Formula, Case, Theory, Remark, Result
a-SiO₂ surface at a coverage of 4.1 Si-CH₃ nm⁻², "etch step (*O)3Si(CH3) + HF(g) + HF(g) → (*O)3SiF + CH4(g) + HF(g) (HF replacing CH3, with a second HF as the proton's relay), reacting Si initially has nearest neighbors O at 1.62, 1.64 and 1.67 Å and C at 1.85 Å and loses its bond to the one at 1.85 Å, 1.45 nm² cell", r2SCAN+rVV10, one patch of a glass that a learned potential made; one site of one small amorphous model; charges from the smooth valence density, q_Bader(reacting Si) at the TS 3.15 e; q_Bader(reacting C) at the TS -0.66 e
"NH₂/NH-terminated amorphous Si₃N₄ (4.3 NH₂/nm², 4.3 NH/nm²)", "reaction benzaldehyde → C7H6O* (in which the surface's Si-N bond parts), A = 1.16 nm² per cell", r2SCAN+rVV10, one patch of a glass that a learned potential made; the slab has a lower form, Bader partial charge on the reacting Si atom in the transition-state structure 3.21 e; Bader partial charge on the reacting N atom in the transition-state structure -1.33 e; Bader partial charge on the reacting O atom in the transition-state structure -1.30 e; Bader partial charge on the reacting C atom in the transition-state structure 1.01 e